First-principles data

Crystal	Space group	Theory	CIE 1976 lightness	a*	b* coordinate in CIELAB colour space	Chroma (C*_ab)
Ag2 Br6 Cs3	I4/mmm, No. 139	r2SCAN+rVV10	32	5	4	7
CaMg3Au	P21/m	r2SCAN	89	0.00	2	2
Ir4 Mg3 Zr1	Im-3m, No. 229	r2SCAN	79	-2	0.00	2
Ni2 Sb3 Te1	Pm, No. 6	r2SCAN	82	0.00	0.00	1